r²SCAN gives Sr2N2H in C2/c a mean separation ⟨d⟩ between strontium and its 7 closest neighbors of 2.612 Å.

r²SCAN predicts that BaSrMg2SeS3 in Pmm2 has a mean separation ⟨d⟩ between strontium and its 7 closest neighbors of 3.226 Å.